Task: estimate the ωB97M-V//r2SCAN+rVV10 result for the Br atom adsorbed on pristine Si(100) in the p(2×2) buckled-dimer reconstruction (coverage of 0.85 × 10¹⁴ cm⁻²) (remark: the same calculation in r2SCAN+rVV10 missed its lab check).
Answer: adsorption energy, defined as E(adsorbate/surface) − E(surface) − E(free adsorbate) -3.30 eV and adsorption energy relative to ½ Br2 -2.29 eV

Task: estimate the PBEsol on rescaled r2SCAN geometries result for a suspended (10-10)-oriented film, 0.7 nm in thickness, of elemental ruthenium (space group P6_3/mmc) (6-atomic-layer film at 300 K, current flow parallel to [0001], two Ru-terminated surfaces with a first interlayer distance of 0.78 Å as cleaved, 8.7 O adatoms per nm² in an ordered array on the upper one) (remark: not checked against measurements; functionals differ widely on its moments).
Answer: ballistic conductance per unit width 7.13 G₀/nm, ballistic conductance per unit area 0.790 ×10¹⁵ S/m², ballistic conductance per unit area normalised by its bulk value 0.466, conductivity ratio σ/σ_bulk assuming equal, constant relaxation times 0.149, majority-spin ballistic conductance fraction G_maj/(G_maj + G_min) 55 % and ballistic conductance ratio G/G_clean (same crystallographic direction) 0.548